Calculated properties

Compound, Space group, Case, Theory, Remark, net magnetization [Bohr magnetons per atom]
PtCo4Ni3, P3m1, -, vdW-DF, -, 1.08
cubic VPt₇, Fm-3m, at 4 GPa, LDA, doubtful, 0.13
orthorhombic Cu₃Co₂PtNi₂, Fmmm, -, LDA, -, 0.55
trigonal Ba₃Mn₂FeO₉, P3m1, +0.75% biaxial strain parallel to (0001), BEEF-vdW, -, 0.27
PtCo2Pd, P3m1, on the lattice of FeCo2Pd, HSE06, -, 1.15
trigonal CsMnFeO₆, P-31m, -, PBEsol, not the ground state; doubtful, 0.33
tetragonal BaPbMnO₄, I4mm, -, PBEsol, doubtful: it relaxed to a cell whose proportions differ from the given one's by over 8%, 0.00
tetragonal NiNb₂O₆, P4₂/mnm, -, TASK, -, 0.22